First-principles data

B₁₂CaH₁₂ in C2/c, no. 15
functional: r2SCAN
strongest infrared line: 2577 cm-1
strongest infrared line's intensity: 1464 km/mol
total infrared intensity: 5723 km/mol
highest polar longitudinal frequency: 2650 cm-1

MgCdSeS in P3m1
functional: r2SCAN+rVV10 and r2SCAN
strongest infrared line: 315 cm-1
strongest infrared line's intensity: 504 km/mol
total infrared intensity: 1111 km/mol
highest polar longitudinal frequency: 357 cm-1

BaF₁₀Zr₂ in C2/c, no. 15
functional: r2SCAN
strongest infrared line: 530 cm-1
strongest infrared line's intensity: 660 km/mol
total infrared intensity: 4388 km/mol
highest polar longitudinal frequency: 638 cm-1

BaCaO₉P₂V in P2₁/c, no. 14
functional: r2SCAN+U and HSE06
strongest infrared line: 932 cm-1
strongest infrared line's intensity: 1110 km/mol
total infrared intensity: 10052 km/mol
highest polar longitudinal frequency: 1195 cm-1

KCuThS3 in Cmcm
functional: r2SCAN
strongest infrared line: 180 cm-1
strongest infrared line's intensity: 423 km/mol
total infrared intensity: 1922 km/mol
highest polar longitudinal frequency: 329 cm-1

F₄LiLu in I4₁/a, no. 88
functional: r2SCAN
strongest infrared line: 459 cm-1
strongest infrared line's intensity: 550 km/mol
total infrared intensity: 1613 km/mol
highest polar longitudinal frequency: 585 cm-1

trigonal K₃NaO₈Se₂
functional: r2SCAN
strongest infrared line: 858 cm-1
strongest infrared line's intensity: 1677 km/mol
total infrared intensity: 4190 km/mol
highest polar longitudinal frequency: 963 cm-1

Ba₂Fe₂O₅ in Imma, no. 74
functional: r2SCAN+U and HSE06
strongest infrared line: 216 cm-1
strongest infrared line's intensity: 1655 km/mol
total infrared intensity: 8290 km/mol
highest polar longitudinal frequency: 810 cm-1

half-Heusler HoNiSb
functional: r2SCAN
strongest infrared line: 177 cm-1
strongest infrared line's intensity: 322 km/mol
total infrared intensity: 339 km/mol
highest polar longitudinal frequency: 191 cm-1

YBiSe3 in R3m
functional: r2SCAN+rVV10 and r2SCAN
strongest infrared line: 105 cm-1
strongest infrared line's intensity: 719 km/mol
total infrared intensity: 1692 km/mol
highest polar longitudinal frequency: 228 cm-1

C₄N₄NiZn in P4₂/mcm, no. 132
functional: r2SCAN
strongest infrared line: 2228 cm-1
strongest infrared line's intensity: 910 km/mol
total infrared intensity: 2221 km/mol
highest polar longitudinal frequency: 2247 cm-1

IO₂ in P2₁/c, no. 14
functional: r2SCAN+rVV10 and r2SCAN
strongest infrared line: 557 cm-1
strongest infrared line's intensity: 370 km/mol
total infrared intensity: 2393 km/mol
highest polar longitudinal frequency: 828 cm-1

wurtzite AsGa
functional: r2SCAN
strongest infrared line: 266 cm-1
strongest infrared line's intensity: 221 km/mol
total infrared intensity: 353 km/mol
highest polar longitudinal frequency: 287 cm-1
experiment: AsGa (cubic, F-43m): zone-centre LO phonon = 292 cm⁻¹

Cr₃O₁₄P₄ in P1̄, no. 2
functional: r2SCAN+U and HSE06
strongest infrared line: 927 cm-1
strongest infrared line's intensity: 1660 km/mol
total infrared intensity: 18932 km/mol
highest polar longitudinal frequency: 1314 cm-1

Ba₃In₂O₁₁Zn₅ in F4̄3m, no. 216
functional: r2SCAN
strongest infrared line: 346 cm-1
strongest infrared line's intensity: 4323 km/mol
total infrared intensity: 12012 km/mol
highest polar longitudinal frequency: 596 cm-1

GeIn₇IrO₈ in F4̄3m, no. 216
functional: r2SCAN
strongest infrared line: 364 cm-1
strongest infrared line's intensity: 7317 km/mol
total infrared intensity: 12919 km/mol
highest polar longitudinal frequency: 667 cm-1

BrClSn in Pnma, no. 62
functional: r2SCAN+rVV10 and r2SCAN
strongest infrared line: 48 cm-1
strongest infrared line's intensity: 306 km/mol
total infrared intensity: 741 km/mol
highest polar longitudinal frequency: 248 cm-1

BMnOP in Pmc2₁, no. 26
functional: r2SCAN+U and HSE06
strongest infrared line: 945 cm-1
strongest infrared line's intensity: 1343 km/mol
total infrared intensity: 3883 km/mol
highest polar longitudinal frequency: 1043 cm-1

Al₄La₄O₁₅SrTi in Cmmm, no. 65
functional: r2SCAN
strongest infrared line: 398 cm-1
strongest infrared line's intensity: 3242 km/mol
total infrared intensity: 27069 km/mol
highest polar longitudinal frequency: 783 cm-1

CdGeO₃ ilmenite
functional: r2SCAN
strongest infrared line: 454 cm-1
strongest infrared line's intensity: 1697 km/mol
total infrared intensity: 3462 km/mol
highest polar longitudinal frequency: 688 cm-1

NaS₂Tb in R3̄m, no. 166
functional: r2SCAN
strongest infrared line: 184 cm-1
strongest infrared line's intensity: 1170 km/mol
total infrared intensity: 1525 km/mol
highest polar longitudinal frequency: 311 cm-1

Ba₃Cu₂K₂S₁₀Sb₂ in C2/m, no. 12
functional: r2SCAN+rVV10 and r2SCAN
strongest infrared line: 315 cm-1
strongest infrared line's intensity: 658 km/mol
total infrared intensity: 3986 km/mol
highest polar longitudinal frequency: 409 cm-1

ZnB2S4O16 in P21/c
functional: r2SCAN
strongest infrared line: 880 cm-1
strongest infrared line's intensity: 2494 km/mol
total infrared intensity: 17886 km/mol
highest polar longitudinal frequency: 1414 cm-1

Br₁₈Cs₂EuNb₆ in R3̄, no. 148
functional: PBEsol+U
strongest infrared line: 211 cm-1
strongest infrared line's intensity: 531 km/mol
total infrared intensity: 1837 km/mol
highest polar longitudinal frequency: 267 cm-1